DFT results

MnRuO3(SO4) [P-1] was studied in r²SCAN+U+rVV10 (remark: the magnetic order is undecided), where its magnetisation equals 0.20 T, its size of the spin polarisation at Fermi level equals 93 % and its lead of parallel spins over the best other order equals 0.0 meV per magnetic atom.
Within r²SCAN+U, Ni3NbO6 [P-1, No. 2] (remark: the magnetic order is undecided) is found to have a magnetisation of 0.00 T, a size of the spin polarisation at Fermi level of 0.00 % and a lead of parallel spins over the best other order of -31 meV per magnetic atom.
Sn2VO3(BO3) [P21/c, No. 14] was studied in r²SCAN+rVV10, where its magnetisation equals 0.00 T and its lead of parallel spins over the best other order equals -6 meV per magnetic atom.
Within r2SCAN meta-GGA, KSrTiRuO6 [F-43m, No. 216] is found to have a magnetisation of 0.00 T, a size of the spin polarisation at Fermi level of 0.00 % and a lead of parallel spins over the best other order of -140.5 meV per magnetic atom.